Simulation summary

Formula; Symmetry; System; Method; Result
strontium digallide (SrGa2); P6/mmm, no. 191; -; revPBE; "density of states within about 0.2 eV of the Fermi energy 0.435 states/eV per atom; Fermi-surface average of vF 5.435 10⁵ m/s"
hcp Mg; P63/mmc; +3% biaxial strain in the (0001) plane, other dimensions held; r²SCAN; "density of states within about 0.2 eV of the Fermi energy 0.404 states/eV per atom; Fermi-surface average of vF 9.384 10⁵ m/s; Drude plasma energy ħω_p averaged over directions 7.434 eV; ωp (basal plane) 7.403 eV; intraband plasma energy for polarisation parallel to the c axis 7.495 eV; orientation-averaged ρλ product 10.34 10⁻¹⁶ Ω m²"
fcc copper; -; -; LDA; "density of states within about 0.2 eV of the Fermi energy 0.297 states/eV per atom; Fermi-surface average of vF 10.97 10⁵ m/s"
W2CSi; P-6m2, no. 187; -; WC; "density of states within about 0.2 eV of the Fermi energy 0.323 states/eV per atom; Fermi-surface average of vF 4.887 10⁵ m/s"
B2 LuAg; -; -; PBEsol; "density of states within about 0.2 eV of the Fermi energy 0.535 states/eV per atom; Fermi-surface average of vF 6.231 10⁵ m/s; Hill shear modulus 36.53 GPa; Young's modulus E in the Hill approximation 95.79 GPa; C11 119.1 GPa; C12 67.23 GPa"
Ta2Ag; P-3m1; -; r²SCAN; "density of states within about 0.2 eV of the Fermi energy 0.663 states/eV per atom; Fermi-surface average of vF 5.412 10⁵ m/s; Drude plasma energy ħω_p averaged over directions 6.376 eV; ωp (basal plane) 4.574 eV; intraband plasma energy for polarisation parallel to the c axis 8.952 eV; orientation-averaged ρλ product 8.596 10⁻¹⁶ Ω m²"
PdTe2; P-3m1; -4.5% uniaxial strain along [11-20], other dimensions held; WC; "density of states within about 0.2 eV of the Fermi energy 0.474 states/eV per atom; Fermi-surface average of vF 7.286 10⁵ m/s; E_strain 18.41 meV atom⁻¹; uniaxial stress (+ tensile, − compressive) -5.736 GPa"
lanthanum disilicide (LaSi2); I4/mmm, no. 139; -; PBE; "density of states within about 0.2 eV of the Fermi energy 0.415 states/eV per atom; Fermi-surface average of vF 7.201 10⁵ m/s"